First-principles data

When the etch step H2O2(g) → H2O (near the surface, with no covalent bond to it) + O (on its neighbour Si and the site's own Si), with the surface's Si-Si (the named bond) parted (the first reaction of H2O2 near the Si-Si back bond of (*Si)3SiH) on H-terminated Si(111) with one H per top-layer Si atom (1.15 nm² surface cell) is calculated with HSE06-D3(BJ)//r²SCAN+rVV10 with a ωB97M-V cluster correction (remark: not checked against measurements), the reactant adsorption energy before reaction (negative means binding) is -0.18 eV and the reaction energy relative to the separated reactants is -4.70 eV.

We ran rev-vdW-DF2//r²SCAN+rVV10 on the reaction O-SiMe3* + O3 → O-SiMe2(OOOMe)* (oxidant's insertion; following O-H* + SiMe3(NMe2) → O-SiMe3* + HNMe2; the grafted Si is bonded to one O of the surface) on α-cristobalite SiO2(101) terminated by 4.9 non-geminal single silanol groups per nm² (1.63 nm² surface cell) (remark: not checked against measurements) and found that its reactant adsorption energy (negative if bound) is -0.28 eV, its reaction energy from separated reactants to product is -2.83 eV and its best-site reaction energy, separated reactants to product (best of the sites found) is -2.94 eV.